First-principles data

crystal; symmetry; system; method; calculated band gap after complete Li removal [eV]
LiMn2O4; Imma; element: Li; r2SCAN+U; 2.26